At the MEAM (force field) level, MnFe2Ni9 (P-3m1) shows a volume of 11 Å³ per atom.